Simulation summary

Crystal; Symmetry; Case; experimental value; Theory; Remark; Total magnetic moment per atom [Bohr magnetons per atom]
orthorhombic Au5Fe3; Cmmm, orthorhombic; -; -; r²SCAN; -; 1.19
triclinic Cu3As2O8; P-1, triclinic; uniaxial strain ∥ [100]: -2.25%, transverse dimensions constant; -; r²SCAN; not the ground state; 0.23
FePbTeO6; P-31m; -; -; LDA; -; 0.25
cubic Ga5Gd3O12; Ia-3d, cubic; -; -; HSE06; -; 1.05
CrGa3; I4/mmm; on the lattice of CrAl3; -; r2SCAN+rVV10; -; 0.66
stannite-type InMn2CuSe4; -; uniaxial strain ∥ [110]: +1%, transverse dimensions constant; -; r2SCAN+rVV10; -; 0.00
MnFeSe2; P-4m2; +3% uniaxial strain along [001]; -; rev-vdW-DF2; -; 0.79
tetragonal AlAuTi2; I4/mmm, tetragonal; lattice fixed to that of Hf2AuAl; -; SCAN+rVV10; -; 0.48
Cr3GaC2; P63/mmc; +1% uniaxial strain along [11-20]; -; r2SCAN-L; -; 0.60
cubic PtFe3; Pm-3n, cubic; UUD spin structure; PtFe3 (Cu3Au (L1_2) type, ordered, Pm-3m): saturation moment per atom 2.2 μB (extrapolated to 0 K, magnetization); r²SCAN; -; 0.81
hexagonal ReMoS4; P-6m2, hexagonal; under an applied pressure of 1 GPa; -; LDA; -; 0.00
HfFe5; F-43m; -2% biaxial strain in the (001) plane; -; LDA+SOC; -; 1.49